Simulation summary

the gas-phase dissociative ionization e⁻ + Ge(OH)(hfac) → Ge(OH)⁺ + hfac + 2 e⁻ (hfac: hexafluoroacetylacetonato) was studied in ωB97M-V//ωB97X-D3(BJ) (remark: not checked against measurements), where its thermodynamic energy threshold E_thr at 0 K equals 10.98 eV. Within B2GP-PLYP-D3(BJ)//ωB97X-D3(BJ), the gas-phase ion-pair formation e⁻ + SiH2MeCl → SiH2Cl⁺ + CH3⁻ + e⁻ (remark: not checked against measurements) is found to have a thermodynamic energy threshold E_thr at 0 K of 11.66 eV.